HfWN (space group P3m1), (11-20) surface, 4.7 Å film by HSE12s+SOC → work function 3.08 eV
CuRbCl3 (space group I4/mmm), neutral O interstitial defect, 30-atom host supercell, chemical potentials taken from the elemental phases by PBEsol → formation energy 0.68 eV
Cu2NiCo5 (space group Pmm2), neutral Co vacancy (next to 8 Co and 4 Cu), 32-atom host supercell, chemical potentials taken from the elemental phases by HSE06 (remark: doubtful: it includes the strain energy of another functional's geometry) → formation energy 0.84 eV
Sn4NiPd2 (space group R-3m), (11-20) surface plane, slab thickness = 10.5 Å by r2SCAN → density of states within about 0.2 eV of the Fermi level 0.496 states/eV per atom
Sn2NiSrGe (space group I4mm), neutral Ge vacancy, simulation box of 25 atoms by LDA → density of states within about 0.4 eV of the Fermi level 0.395 states/eV per atom
SnSi5C6 (space group R3), Sb atom occupying a Si lattice site (site 2 of 3), 5% Sb substitution by GFN1-xTB (tight binding) → calculated widest gap near the Fermi level 1.258 eV, calculated gap between filled and empty levels 0.000 eV
ordered Zr0.25Ti0.75Si0.875Ge0.125 (space group Cm), neutral Ti vacancy (site 4 of 5), simulation box of 32 atoms by r²SCAN+SOC → density of states within about 0.4 eV of the Fermi level 0.425 states/eV per atom
Bi2AgPt (space group P-3m1), (10-10) surface plane, slab thickness = 11.5 Å by r2SCAN → density of states within about 0.2 eV of the Fermi level 0.406 states/eV per atom